First-principles data

formula & space group & system & theory & remark & result \\
\hline
TaPt$_{2}$SSe$_{5}$ & P3m1 & neutral Pt vacancy (V$_\text{Pt}$) (next to 3 S and 3 Se), 36-atom cell & rVV10 & - & density of states within about 0.4 eV of the Fermi level 0.523 states/eV per atom \\
La$_{6}$SnO$_{12}$ & R$\bar{3}$ & neutral La vacancy (V$_\text{La}$), 38-atom cell & DFT (r2SCAN) & - & density of states within about 0.4 eV of the Fermi level 1.033 states/eV per atom \\
La$_{5}$Ga$_{2}$Sn & I4/mcm & neutral La vacancy (V$_\text{La}$) (14-fold site), 32-atom cell & WC & - & density of states within about 0.4 eV of the Fermi level 1.198 states/eV per atom \\
TaW$_{3}$S$_{5}$Se$_{3}$ & P3m1 & - & HSEsol & - & density of states within about 0.4 eV of the Fermi level 0.155 states/eV per atom \\
Nb$_{3}$Ru$_{4}$Ga & R$\bar{3}$m & Pd-for-Ru substitution (Pd$_\text{Ru}$) (next to 3 Ga, 5 Nb and 6 Ru), 3.57% Pd & hybrid DFT (HSE06) & - & density of states within about 0.4 eV of the Fermi level 0.218 states/eV per atom \\
Y$_{8}$AuGe$_{5}$ & I$\bar{4}$ & As-for-Ge substitution (As$_\text{Ge}$) (site 1 of 2), 1 in 10 & hybrid DFT (HSE06) & - & density of states within about 0.4 eV of the Fermi level 0.418 states/eV per atom \\
Ti2GaC MAX phase & P63/mmc & Ru substituting for Ti, 1 in 16 & hybrid DFT (HSE06) & - & density of states within about 0.4 eV of the Fermi level 0.321 states/eV per atom \\
Sr$_{2}$MgAu$_{4}$Ge$_{3}$ & P$\bar{4}$m2 & Ag-for-Au substitution (Ag$_\text{Au}$) (site 1 of 3), 1 in 16 & DFT-PBEsol & - & density of states within about 0.4 eV of the Fermi level 0.397 states/eV per atom \\
Ta$_{4}$SiC$_{2}$ & Cmcm & neutral Ta vacancy (V$_\text{Ta}$) (4-fold site), 42-atom cell & r2SCAN+SOC & - & density of states within about 0.4 eV of the Fermi level 0.332 states/eV per atom \\
Nb$_{5}$W$_{2}$Mo$_{5}$ & C2/m & - & DFT-PBEsol & - & density of states within about 0.4 eV of the Fermi level 0.597 states/eV per atom \\
MnMoP2 & P63/mmc & neutral Mo vacancy, 32-atom cell & hybrid DFT (HSE06) & - & density of states within about 0.4 eV of the Fermi level 0.330 states/eV per atom; spin polarisation near the Fermi level -31.06 %; net spin moment of the cell 20.27 μB; largest spin moment on one atom 3.022 μB \\
ZrWN2 & P-6m2 & neutral W-on-Zr antisite, 32-atom cell & r2SCAN+SOC & - & density of states within about 0.4 eV of the Fermi level 0.384 states/eV per atom \\
BaAg$_{2}$BSe$_{4}$ & I$\bar{4}$2m & neutral Ag vacancy (V$_\text{Ag}$), 32-atom cell & hybrid DFT (HSE06) & - & density of states within about 0.4 eV of the Fermi level 0.307 states/eV per atom \\
Ba4Rh2AgAuN2 & I4/mmm & - & DFT-PBEsol & - & density of states within about 0.4 eV of the Fermi level 0.392 states/eV per atom; shear modulus (Hill average) 29.99 GPa; Young's modulus (Hill average) 78.11 GPa; highest zone-centre vibration of the computed cell 787.5 cm⁻¹; energy of mixing from Ba2RhAgN and Ba2RhAuN in the P4/mmm structure -0.279 meV/atom; Poisson's ratio (Hill average) 0.302 \\
TiPd2Zn3 & P4mm & - & DFT (r2SCAN) & - & density of states within about 0.4 eV of the Fermi level 0.472 states/eV per atom; spin polarisation near the Fermi level 5.86 %; largest spin moment on one atom 0.525 μB \\
Ti$_{4}$C$_{2}$AsSe & P$\bar{6}$m2 & - & LAK & - & density of states within about 0.4 eV of the Fermi level 0.434 states/eV per atom \\
trivanadium tetrasulfide & P6$_{3}$/m & - & DFT (r2SCAN) & - & density of states within about 0.4 eV of the Fermi level 0.510 states/eV per atom \\
Hf3GaC2 & P63/mmc & neutral Ga-on-Hf antisite (6-fold site), 36-atom cell & HSEsol & - & density of states within about 0.4 eV of the Fermi level 0.202 states/eV per atom \\
Ti$_{3}$VMoC$_{5}$ & Cm & - & optB88-vdW & - & density of states within about 0.4 eV of the Fermi level 0.378 states/eV per atom \\
MgPd$_{5}$Te & P4/mmm & neutral Pd-on-Te antisite (Pd$_\text{Te}$), 28-atom cell & HSE12 & - & density of states within about 0.4 eV of the Fermi level 0.337 states/eV per atom \\
Sr$_{2}$N$_{2}$I & P$\bar{1}$ & Na-for-Sr substitution (Na$_\text{Sr}$), 1 in 12 & DFT (r2SCAN) & - & density of states within about 0.4 eV of the Fermi level 0.411 states/eV per atom \\
MnPdNiAu & I-4m2 & Li substituting for Ni, 1 in 8 & DFT (r2SCAN) & doubtful & density of states within about 0.4 eV of the Fermi level 0.619 states/eV per atom; spin polarisation near the Fermi level -6.20 %; net spin moment of the cell 0.918 μB; largest spin moment on one atom 4.194 μB \\
LaRh2P2 & Fmmm & As substituting for P (4-fold site), 1 in 12 & SOGGA & - & density of states within about 0.4 eV of the Fermi level 0.420 states/eV per atom \\
MgZr$_{3}$Pt$_{2}$PdIn$_{2}$ & Cm & neutral interstitial Zr (Zr$_\text{i}$), 27-atom cell & r2SCAN+SOC & - & density of states within about 0.4 eV of the Fermi level 0.487 states/eV per atom \\